Computed values

We ran r2SCAN on triclinic N16 Zr15 in P-1 and found that its surface energy of the most stable facet and termination in the N-rich limit is 1.47 J/m^2.